1. NaBaEuSi3O9 [P212121]: r2SCAN shifted to the HSE06 gap refractive index at 589 nm (along a) 1.65, refractive index at 589 nm (along b) 1.63, refractive index at 589 nm (along c) 1.65
2. Pt₃PdSc₄ [#123]: r²SCAN (remark: metallic, and in good metals electrons carry most of the heat) bulk over shear modulus 3.24, longitudinal sound speed 4.46 km/s, transverse sound speed 2.09 km/s, mean sound speed 2.35 km/s, Debye temperature 268 K, minimum lattice thermal conductivity 0.71 W/(m K)
3. RaEuTe2 [R-3m]: r2SCAN+rVV10 nearest neighbours (Eu–Te) 3.32 Å, nearest neighbours (Ra–Te) 3.56 Å
4. TaZnGa2 [I-4m2]: r²SCAN plasma frequency 4.79 eV, rms Fermi velocity 7.23 ×10⁵ m/s, resistivity times mean free path 15.9 ×10⁻¹⁶ Ω m², lowest plasma frequency 4.77 eV, highest plasma frequency 4.83 eV, resistivity times mean free path along best axis 15.6 ×10⁻¹⁶ Ω m²
5. Ag₂CuLa₂ [#38]: r²SCAN electrons per atom (filled shells, La 5d) 2.3, band centre from the Fermi level (filled shells, La 5d) -1.91 eV, electrons per atom (filled shells, La 4f) 0.1, band centre from the Fermi level (filled shells, La 4f) -1.77 eV, electrons per atom (filled shells, Cu 3d) 9.7, band centre from the Fermi level (filled shells, Cu 3d) -3.08 eV
6. Ru₅CrTi₆ [#71]: r²SCAN electrons per atom (filled shells, Ti 3d) 2.8, band centre from the Fermi level (filled shells, Ti 3d) -2.40 eV, electrons per atom (filled shells, Cr 3d) 5.1, band centre from the Fermi level (filled shells, Cr 3d) -1.86 eV, electrons per atom (filled shells, Ru 4d) 7.4, band centre from the Fermi level (filled shells, Ru 4d) -2.88 eV
7. Ga₂Ni₃V [#123]: r²SCAN states at the Fermi level 0.58 per eV per atom
8. C17H11MnN5S2 [C2/c]: r2SCAN+rVV10 mean Bader charge (Mn) 1.52 e, mean Bader charge (C) 0.24 e, mean Bader charge (N) -1.42 e, mean Bader charge (H) 0.10 e, mean Bader charge (S) 0.22 e
9. ZrTlCs₂OF₅ [#107]: r2SCAN+SOC r2SCAN gap with the coupling 4.33 eV
10. PaI₃Br [#12]: r2SCAN+rVV10 mean Bader basin volume (Pa) 22.2 Å³, mean Bader basin volume (I) 50.5 Å³, mean Bader basin volume (Br) 39.8 Å³
11. HfVGe [P4/nmm]: r²SCAN log moment slope with log volume 11.9, hydrostatic bulk modulus 145 GPa
12. Er₃SmLi₄Se₈ [#166]: r²SCAN energy above hull 3 meV/atom, density 5.91 g/cm³
13. NaNpO₄H₂ [#19]: r2SCAN+U other spins edge below the valence band top 0.91 eV, other spins edge above the conduction band bottom 0.36 eV
14. ZnBiF₅ [#15]: r²SCAN quadrupole coupling size (Zn) 20.8 MHz, highest NQR line (Zn) 6.20 MHz
15. C₁₂H₈CuIN₂ [#2]: r2SCAN+rVV10 shifted to the HSE06 gap calculated onset above band gap 0.30 eV, onset of direct absorption at 10 per μm 2.89 eV, direct absorption at 589 nm 0.061 per μm, efficiency of an ideal solar cell 0.5 μm thick by direct absorption 15.0 %
16. YPm₂Li₃Te₆ [#12]: r2SCAN+rVV10 volume 29.3 Å³/atom
17. Al₅Ti₂Y [#139]: r²SCAN nearest neighbours (Ti–Al) 2.75 Å, nearest neighbours (Y–Al) 2.90 Å
18. TcSrF₆ [#148]: HSE calculated least direct gap 5.85 eV
19. LiNpSn2Br8 [P2/m]: r2SCAN+U other spins edge below the valence band top 0.36 eV, other spins edge above the conduction band bottom 0.15 eV
20. FePd5Pt6 [Cmmm]: r²SCAN states at Fermi level with spin-orbit coupling 1.02 per eV per atom
21. ZrGaLiCl₆ [#163]: HSE calculated band gap 2.96 eV
22. InAu₃Cu₂ [#65]: r²SCAN absorption of a small sphere in water (400 to 700 nm) 24 μm²/μm³, absorption of a small sphere in water (700 to 1350 nm) 1.5 μm²/μm³
23. FeYC₂ [#38]: r²SCAN field gradient Vzz (Y) -1.35 ×10²¹ V/m², field gradient's asymmetry (Y) 0.84, field gradient Vzz (Fe) -4.10 ×10²¹ V/m², field gradient's asymmetry (Fe) 0.46, field gradient Vzz (C) 2.19 ×10²¹ V/m², field gradient's asymmetry (C) 0.54
24. C₂₂H₁₆Cl₄CuS₁₈ [#2]: r2SCAN+rVV10 calculated least direct gap 0.64 eV